HfO2 [Pca21], Si on Hf's site next to interstitial O, charge +1, spin 1/2, about C1 symmetry, nucleus: Hf with 8 O at 2.03 to 2.87 Å, 2.87 Å from the atom with the most spin; HSE06 hybrid DFT (remark: the electron may be partly the host's own; the isotropic part lacks core polarization); Hf-177 isotropic HFCC -0.54 MHz; ¹⁷⁷Hf dipolar HFC A_dip (A∥ = A_iso + 2A_dip) 1.04 MHz